Computed values

Task: estimate the r²SCAN+rVV10 result for a free-standing (101) film of 4 cation layers cut from polar orthorhombic (Pca21) Hf0.5Zr0.5O2 (polar axis c, Hf and Zr in alternate planes, with 1 × (OH⁻ added on the positive face and H⁺ added on the negative face) per 37 Å² cell) (remark: the same calculation in HSE06 missed its lab check; sensitive to the arrangement of H; the k-mesh can miss a band edge).
Answer: ionization energy (IE) from the bulk VBM at the face with positive polarization charge 6.19 eV and IE from the bulk valence band edge (P⁻ face) 6.40 eV

Q: What does HSE06 on r²SCAN+rVV10 geometries give for an isolated slab with 8 metal-atom layers built from bulk ferroelectric Pca21 HfO₂ in the (110) orientation (c-axis polarization, 1 HF added to each side of the slab, in-plane cell area 36 Å²) (remark: not checked against measurements; sensitive to the arrangement of H; the k-mesh can miss a band edge)?
A: The energy from the valence band maximum to the vacuum level (average of both surfaces) is 8.20 eV, the E_vac − E_CBM averaged over both faces is 2.32 eV and the computed band gap (counting any surface states) is 5.87 eV.